DFT results

* α-Al2O3 in R-3c, Tc on Al's site, charge +1, spin 3/2, about C3 symmetry, nucleus: Al with 6 O at 1.85 to 1.97 Å, 3.3 Å from the atom with the most spin, mean of 3 alike: HSE06 (remark: the isotropic part lacks core polarization) ²⁷Al principal hyperfine constant A$_{ii}$ (smallest in magnitude) 3.50 MHz, aluminum-27 A-tensor principal value ranked second by magnitude 3.65 MHz, largest-magnitude principal value of the ²⁷Al hyperfine tensor 5.91 MHz
* w-AlN, Ge$_{\mathrm{Al}}$-S$_{\mathrm{N}}$, charge +1, spin 1/2, about Cs symmetry, nucleus: Al with 4 N at 1.88 to 1.92 Å, 2.67 Å from the atom with the most spin, mean of 2 alike: HSE06 (remark: this charge is never the stable one; the isotropic part lacks core polarization) ²⁷Al principal hyperfine constant A$_{ii}$ (smallest in magnitude) -7.01 MHz, aluminum-27 A-tensor principal value ranked second by magnitude -16.0 MHz, largest-magnitude principal value of the ²⁷Al hyperfine tensor -16.0 MHz
* sinoite (Si$_{2}$N$_{2}$O), Al$_{\mathrm{Si}}$-F$_{\mathrm{O}}$, charge -1, spin 1/2, about C1 symmetry, nucleus: Al with 3 N at 1.83 to 1.87 Å and 1 F at 1.84 Å, part of the defect, 2.86 Å from the atom with the most spin: HSE06 (remark: this charge is never the stable one; the isotropic part lacks core polarization) ²⁷Al principal hyperfine constant A$_{ii}$ (smallest in magnitude) 49.8 MHz, aluminum-27 A-tensor principal value ranked second by magnitude 50.8 MHz, largest-magnitude principal value of the ²⁷Al hyperfine tensor 74.3 MHz
* cubic Y$_{2}$O$_{3}$ in Ia$\bar{3}$, No. 206, Al$_{\mathrm{Y}}$-Ca$_{\mathrm{Y}}$, charge 0, spin 1/2, on the Y site with 6 O at a mean 2.28 Å and the Y site with 6 O at a mean 2.28 Å, about C1 symmetry, nucleus: Al with 4 O at 1.83 to 1.88 Å, part of the defect, 2.86 Å from the atom with the most spin: HSE06 (remark: a lower, rearranged state exists; the isotropic part lacks core polarization) ²⁷Al principal hyperfine constant A$_{ii}$ (smallest in magnitude) -5.70 MHz, aluminum-27 A-tensor principal value ranked second by magnitude -6.67 MHz, largest-magnitude principal value of the ²⁷Al hyperfine tensor -6.97 MHz
* tetragonal ZrSiO$_{4}$ in I4$_{1}$/amd, No. 141, Al$_{\mathrm{Si}}$-Y$_{\mathrm{Zr}}$, charge -1, spin 1/2, about Cs symmetry, nucleus: Al with 4 O at 1.70 to 1.80 Å, part of the defect, 1.8 Å from the atom with the most spin: HSE06 (remark: the isotropic part lacks core polarization) ²⁷Al principal hyperfine constant A$_{ii}$ (smallest in magnitude) -20.2 MHz, aluminum-27 A-tensor principal value ranked second by magnitude -24.2 MHz, largest-magnitude principal value of the ²⁷Al hyperfine tensor -25.0 MHz
* HfSiO4 in I41/amd, Al on Si's site next to a vacancy of O, charge 0, spin 1/2, about Cs symmetry, nucleus: Al with 3 O at 1.72 Å, part of the defect and with the most spin: HSE06 (remark: the isotropic part lacks core polarization) ²⁷Al principal hyperfine constant A$_{ii}$ (smallest in magnitude) 293 MHz, aluminum-27 A-tensor principal value ranked second by magnitude 294 MHz, largest-magnitude principal value of the ²⁷Al hyperfine tensor 374 MHz